DFT results

compound	space group	method	result
Ba2CaWN4	Pmmn, orthorhombic	HSE06	theoretical direct band gap 2.56 eV; theoretical energy gap including spin-orbit interaction 2.33 eV; theoretical min. direct gap (incl. SOC) 2.56 eV
elpasolite Cs2KYbF6	-	r²SCAN	net spin moment 0.1 Bohr magnetons per atom
Ca2Au4ZnSn3	P-4m2, tetragonal	r²SCAN	reflectance at a wavelength of 450 nm 51 %; reflectance at a wavelength of 550 nm 58 %; reflectance at a wavelength of 633 nm 56 %; reflectance at a wavelength of 650 nm 55 %
Sc6Ru5Au	Immm, orthorhombic	r²SCAN	colour parameter L* 73; color coordinate a* 1; b* coordinate in CIELAB colour space 8; C* value in CIELAB color space 8
NaEu2O3	Immm	HSE06	theoretical band gap 0.0 eV
SrCaAuAs	F-43m, cubic	r2SCAN+rVV10	B/G 1.82; longitudinal sound velocity 3.74 km s⁻¹; v_t 2.10 km s⁻¹; average speed of sound 2.34 km s⁻¹; Debye temperature θ_D 238 K; κ_ph,min 0.51 W/(m K)
C4H14N2O6S2Zn	C2/c, monoclinic	r2SCAN+rVV10	hole effective mass at 16° from [101] 3.9 m_0; hole effective mass at 24° from [10−1] 14 m_0; hole effective mass along b 45 m_0
Mo2IrPt	Pmm2, orthorhombic	r²SCAN	ΔH_f -0.4 eV/atom
CsSmP4O12	P2_1/c, monoclinic	r²SCAN	electric field gradient V_zz at Cs -6.81 ×10²¹ V/m²; EFG asymmetry parameter η at the Cs site 0.22; magnitude of C_Q(Cs) 0.565 MHz; frequency of the uppermost Cs NQR line 0.120 MHz
Mg14ZrBi	P-6m2	r²SCAN	ħω_p (intraband, unscreened) 3.62 eV; lowest of the three principal unscreened plasma energies 2.87 eV; ħω of the lowest plasmon 11.57 eV; −ε_1/ε_2 at 633 nm 0.76; solar absorptance α_s (opaque) 25 %; visible light transmittance of a 10 nm film 16 %
Sc10Ga3Sb3	P-62m, hexagonal	r²SCAN	electron population outside the atomic regions per formula unit 0.07
Ba2Cu2SbO6	C2/m, monoclinic	HSE06	theoretical band gap in one spin channel 2.83 eV
La3Pd2Zn2Si4	Immm	r²SCAN	colour parameter L* 75; color coordinate a* -3; b* coordinate in CIELAB colour space -1; C* value in CIELAB color space 3
Sr3AlSbO7	I4mm	r2SCAN + SOC	spin-orbit-induced spin splitting in the valence band 0.00 meV; spin splitting of the conduction band 0.00 meV
Yb2Co(SO4)2(TeO3)2	P-1	r2SCAN+U	nearest-neighbour S–O distance 1.47 Å; nearest-neighbour Te–O distance 1.88 Å; nearest-neighbour Co–O distance 2.05 Å; nearest-neighbour Yb–O distance 2.21 Å
CaY12Ni6	Im-3, cubic	r²SCAN	net spin moment 0.1 Bohr magnetons per atom
LiTlPb2Br6	R3, rhombohedral	r2SCAN shifted to the HSE06 gap + SOC	long-wavelength refractive index 2.20; high-frequency relative permittivity 4.83; index of refraction n for 589 nm light 2.38; zero-frequency electronic birefringence Δn(0) 0.018; birefringence value (Δn) at λ = 589 nm 0.018; direct absorption onset at α = 1 μm⁻¹ 2.53 eV
fergusonite yttrium niobate	C2/c, monoclinic	r2SCAN + SOC	spin-orbit-induced spin splitting in the valence band 0.00 meV; coefficient α of the SOC-induced valence-band spin splitting 0.00 eV Å; spin splitting of the conduction band 0.00 meV; conduction-band spin-splitting coefficient α 0.00 eV Å
BaNi4Si12	Im-3, cubic	r²SCAN	ΔH_f -0.1 eV/atom
Ni2CoPdTe6	R3, rhombohedral	r²SCAN	mean atomic volume 22 Å³ per atom
GaSn4	C2/m	r²SCAN	ΔH_f 0.2 eV/atom
K3In3OsO8	R-3m, rhombohedral	r²SCAN	energy separation to the next valence band of the same spin 0.48 eV
Sc5As2Se	Pnma	r²SCAN	mean Sc Bader volume 13.1 Å3; mean As Bader volume 30.8 Å3; mean Se Bader volume 28.5 Å3
Nb2NiTe5	Cmcm, orthorhombic	r2SCAN+rVV10	ε_1 at 633 nm 6.4; imaginary part of the relative permittivity at 633 nm 15